We ran LAK on r2SCAN geometries on a Zn atom (bonded to 4 O; to 5 O without the defect; 2.56 Å from the defect) at an O vacancy holding one H (charge -1; as H on metal; the missing O was bonded to 1 In and 3 Zn; nearest metals Zn at 1.7 Å, Zn at 1.9 Å, Zn at 2.6 Å, In at 3.1 Å and Ga at 3.3 Å) in InGaZnO4 in the amorphous state (remark: such values missed their lab check; a learned potential made the glass; metals trap two of the electrons, and in HSE06 such forms are almost never as stable as charge +1; the sign means little, as η is near 1) and found that its quadrupole coupling C_Q of ⁶⁷Zn is -23.8 MHz.